Calculated properties

[DFT (LDA)] In2NP [No. 25]: calculated electronic gap between occupied and empty levels = 0.000 eV
[DFT-r2SCAN] Cu6Zn3Sn3S8Se4 [Cm], Cd substituting for Zn (site 1 of 3), 1 in 6: calculated electronic gap between occupied and empty levels = 0.181 eV
[rVV10] Mo3S3Se2Te [P3m1], neutral S vacancy (site 2 of 3), 36-atom cell: calculated electronic gap between occupied and empty levels = 0.000 eV
[rev-vdW-DF2] As5Ga2In4P [No. 6], neutral antisite In on the Ga sublattice (In(Ga)) (site 1 of 2), supercell of 24 atoms (remark: doubtful: the k-points may have missed a band edge, or a crossing of bands): calculated electronic gap between occupied and empty levels = 0.027 eV
[DFT-PBEsol] AlGa7Sb8 [No. 38], substitutional Si on the Ga site (Si(Ga)) (site 3 of 4), sublattice concentration 1/14: calculated electronic gap between occupied and empty levels = 0.000 eV
[DFT-HSE06] antifluorite Mg2Si, substitutional Pt on the Mg site (Pt(Mg)), sublattice concentration 1/16: calculated electronic gap between occupied and empty levels = 0.000 eV
[DFT-HSE06] GeHfPt [No. 62], neutral Ge self-interstitial (Ge(i)), supercell of 24 atoms: calculated electronic gap between occupied and empty levels = 0.000 eV
[DFT-PBEsol] MgTa2S4 [Imm2], Sb substituting for S (4-fold site), 1 in 20: calculated electronic gap between occupied and empty levels = 0.000 eV
[HISS] BaO6RhTa [No. 149], substitutional Cl on the O site (Cl(O)), dopant: Cl, 16.7%: calculated electronic gap between occupied and empty levels = 2.770 eV, total spin moment per cell = 1 Bohr magnetons, largest single-site spin moment (m_max) = 0.632 Bohr magnetons
[DD-RSH-CAM] F6SnSr [No. 148], neutral F monovacancy (V(F)), supercell of 32 atoms: calculated electronic gap between occupied and empty levels = 5.658 eV, total spin moment per cell = 1 Bohr magnetons
[TPSSh] Al2AsP [No. 156], neutral As monovacancy (V(As)) (site 4 of 4), supercell of 64 atoms: calculated electronic gap between occupied and empty levels = 0.000 eV
[DFT-HSE06] Al2As3Ga6Sb5 [No. 6], neutral antisite Sb on the Al sublattice (Sb(Al)) (next to 3 As and 1 Sb), supercell of 32 atoms: calculated electronic gap between occupied and empty levels = 0.140 eV